First-principles data

With LDA, we obtain for Cl substituting for S (site 2 of 3) in Cd4S3Te [R3m] (1 in 12) (remark: doubtful: it includes the strain energy of another functional's geometry) a substitutional energy of 0.40 eV.
Calculations on P substituting for S (site 1 of 4) in W3SnS4Se4 [Pm] (1 in 8) with PET-OMAD-S (machine-learned potential) (remark: doubtful: it includes the strain energy of another functional's geometry) yield a substitutional energy of 1.33 eV.
Calculations on Ag replacing Pd in hexagonal PdLaP [P6_3/mmc, hexagonal] (1 in 8) with HSE06 (remark: doubtful: it includes the strain energy of another functional's geometry) yield a substitutional energy of 1.95 eV.
With PET-OMAD-S (machine-learned potential), we obtain for In replacing Au in A15 AuTa3 (1 in 8) a substitutional energy of 0.71 eV.
With GGA-PBEsol, we obtain for P replacing Te (site 1 of 2) in monoclinic ZrAg2RbCsTe4 [P2, monoclinic] (1 in 16) a substitutional energy of 1.56 eV.
With PET-OMAD-S+D3(BJ) (machine-learned potential), we obtain for Sn replacing In in orthorhombic AlInSc4N6 [Pmm2, orthorhombic] (1 in 4) a substitutional energy of -0.33 eV.
Calculations on V substituting for Sr in tetragonal SrTiO3 [I4/mcm] (1 in 8) with r²SCAN yield a substitutional energy of 5.20 eV.
Calculations on Cd replacing Zn in rhombohedral ZnPdF6 [R-3, rhombohedral] (1 in 4) with GGA-PBEsol yield a substitutional energy of 0.52 eV.
With r²SCAN, we obtain for Sb substituting for Ge (4-fold site) in Ba2AuIn4Ge3 [C222] (1 in 9) a substitutional energy of -0.17 eV.
With TM, we obtain for Hg replacing In (next to 1 In and 3 Se) in monoclinic GaIn2Se3 [C2/m, monoclinic] (1 in 12) (remark: doubtful: it includes the strain energy of another functional's geometry) a substitutional energy of 1.37 eV.
With HSE06+D3(BJ), we obtain for Al replacing In in β-InSe [P6_3/mmc, hexagonal] (1 in 16) a substitutional energy of -0.35 eV.
With r2SCAN+SOC, we obtain for Se replacing Te in monoclinic CuSc4Te [P2_1/m, monoclinic] (1 in 4) (remark: doubtful: it includes the strain energy of another functional's geometry) a substitutional energy of -0.61 eV.
Calculations on Cd replacing Ga in AuCu3-type Ga3Sc (1 in 24) with r²SCAN yield a substitutional energy of 0.32 eV.
Calculations on Sc replacing Ti in orthorhombic ordered Hf0.5Ti0.5O2 [Pnc2, orthorhombic] (1 in 4) with r²SCAN yield a substitutional energy of 1.72 eV.
With GGA-PBEsol, we obtain for Ni replacing Ti in trigonal Ti2HfBa3O9 [P-3m1, trigonal] (1 in 4) a substitutional energy of 8.24 eV.
Calculations on In substituting for Ge in W3Mo2Ge2Si8 [C2/m] (1 in 6) with GGA-PBEsol yield a substitutional energy of 1.69 eV.
With SCAN+rVV10, we obtain for Sr replacing Y (site 1 of 2) in rhombohedral Sc4Y3N7 [R-3m, rhombohedral] (1 in 9) (remark: doubtful: it includes the strain energy of another functional's geometry) a substitutional energy of 4.01 eV.
With GGA-PBEsol, we obtain for Au replacing Ag in triclinic AgCo7 [P1, triclinic] (1 in 4) a substitutional energy of -0.51 eV.
Calculations on Ga replacing Sb in tetragonal Sc4Ge2Sb [I-42d, tetragonal] (1 in 4) with r2SCAN+SOC (remark: doubtful: it includes the strain energy of another functional's geometry) yield a substitutional energy of 0.83 eV.
With r2SCAN+D3(BJ), we obtain for F replacing O in rhombohedral Zn2CsBO3Cl2 [R32, rhombohedral] (1 in 12) a substitutional energy of 2.43 eV.
With r2SCAN+D3(BJ)-ATM, we obtain for N substituting for O (next to 1 Ga and 2 Ta) in GaTaO4 [Cmmm] (1 in 16) a substitutional energy of 4.86 eV.
With HSE06, we obtain for F substituting for O in Sr3MgO [Pm-3m] (1 in 8) (remark: doubtful: it includes the strain energy of another functional's geometry) a substitutional energy of -0.34 eV.
With r2SCAN+rVV10, we obtain for N replacing O (site 1 of 4) in triclinic PbK2O2 [P-1, triclinic] (1 in 16) (remark: doubtful: it includes the strain energy of another functional's geometry) a substitutional energy of 4.95 eV.
Calculations on Sn replacing Bi (site 1 of 2) in hexagonal BiInNi2 [P-6m2, hexagonal] (1 in 9) with GGA-PBEsol yield a substitutional energy of -0.69 eV.
Calculations on Cl replacing Se in monoclinic PdPtTe2Se2 [P2_1/c, monoclinic] (1 in 8) with optPBE-vdW (remark: doubtful: it includes the strain energy of another functional's geometry) yield a substitutional energy of -0.43 eV.
Calculations on Sb replacing Ge in cubic AlTa6Ge [Pm-3, cubic] (1 in 4) with HSE06 yield a substitutional energy of -0.03 eV.
Calculations on Cd replacing Bi in tetragonal BiInPt5 [P4/mmm, tetragonal] (1 in 4) with r²SCAN yield a substitutional energy of 0.12 eV.
Calculations on Fe replacing Cu in cubic SnCu4Sr [F-43m, cubic] (1 in 16) with r²SCAN yield a substitutional energy of 0.94 eV.
With r2SCAN+rVV10, we obtain for Zn replacing Ga in rhombohedral Al2GaPt4Y [R-3m, rhombohedral] (1 in 4) (remark: doubtful: it includes the strain energy of another functional's geometry) a substitutional energy of 0.09 eV.
Calculations on In replacing Ge (4-fold site) in orthorhombic SnZn4La2Ge3 [C222, orthorhombic] (1 in 9) with GGA-PBEsol yield a substitutional energy of 0.05 eV.
With MACE-MPA-0 (machine-learned potential), we obtain for Zn replacing Ga in trigonal Ga3In2NiY3 [P31m, trigonal] (1 in 9) a substitutional energy of 0.37 eV.
With MS1, we obtain for Sc replacing Ca (next to 4 As and 6 Pt) in orthorhombic PtCaAs [Pmc2_1, orthorhombic] (1 in 8) (remark: doubtful: it includes the strain energy of another functional's geometry) a substitutional energy of -0.03 eV.